Calculated properties

compound & space group & system & theory & remark & bulk modulus [GPa] & lab value \\
\hline
AlGeS$_{3}$ & P$\bar{3}$1m, trigonal & on the lattice of InGeS3 & r²SCAN+D3(BJ) & doubtful: a control may not isolate what it is meant to, or may not be quite as described & 22 & - \\
Ag$_{2}$TiGaO$_{4}$ & C2/m, monoclinic & - & MACE-MPA-0 (machine-learned potential) & - & 126 & - \\
Mg$_{3}$PtAu$_{2}$ & P4/mmm, tetragonal & - & LDA & - & 117 & - \\
PbP$_{2}$O$_{6}$F$_{2}$ & P$\bar{3}$, trigonal & - & SevenNet-0+D3(BJ) (machine-learned potential) & doubtful: it relaxed to a cell whose proportions differ from the given one's by over 8% & 12 & - \\
Ba$_{2}$CdSe$_{2}$F$_{2}$ & P$\bar{4}$m2, tetragonal & - & PBEsol & - & 50 & - \\
K$_{2}$Au & P6/mmm, hexagonal & - & PET-OMAD-S (machine-learned potential) & - & 12 & - \\
LiNbPtZn & F$\bar{4}$3m, cubic & - & PET-OMat-S (machine-learned potential) & - & 143 & - \\
Be3HgS4 & P-43m & - & PBEsol & - & 86 & - \\
Fe$_{2}$Pt$_{3}$Pd$_{2}$ & C2/m, monoclinic & - & EAM (force field) & - & 239 & - \\
Hf3Te & I-4 & - & PET-OMAD-S (machine-learned potential) & - & 119 & - \\
TlScO$_{2}$ & Ima2, orthorhombic & - & MACE-MPA-0 (machine-learned potential) & - & 42 & - \\
Y$_{2}$PtPd$_{3}$ & R$\bar{3}$m, rhombohedral & - & PBEsol & - & 149 & - \\
Au$_{2}$Se & Pn$\bar{3}$m, cubic & - & r2SCAN & - & 64 & - \\
GaIn$_{4}$AsSb$_{4}$ & Cm, monoclinic & - & MACE-MPA-0 (machine-learned potential) & - & 44 & - \\
tetragonal NiPtFe₂N & #123 & - & rVV10 & - & 208 & - \\
RhAu$_{3}$Cu$_{4}$ & I4/mmm, tetragonal & - & r2SCAN & - & 170 & - \\
LaBiGeN$_{2}$O$_{2}$ & P3m1, trigonal & - & MACE-MPA-0 (machine-learned potential) & - & 96 & - \\
TaCo3 & Pmmn & - & EAM (force field) & - & 226 & - \\
Fe3PtPd2Ni2 & Amm2 & - & PET-OMat-S (machine-learned potential) & - & 158 & - \\
ordered Ti$_{2}$Zn$_{0.5}$Cd$_{0.5}$ & Pmmn, orthorhombic & - & r2SCAN & - & 103 & - \\
YSc$_{4}$InN$_{6}$ & P3m1, trigonal & - & r2SCAN & - & 199 & - \\
Mo$_{6}$AlSi & P4/mmm, tetragonal & on the lattice of Fe6AlSi & PET-OMat-S (machine-learned potential) & - & 576 & - \\
WC-type TaC & P$\bar{6}$m2, hexagonal & - & r2SCAN & - & 305 & TaC (Fm-3m): bulk modulus 330 GPa (298 K, isothermal) \\
FeIr$_{2}$ & Fmmm, orthorhombic & - & PET-OMat-S (machine-learned potential) & - & 293 & - \\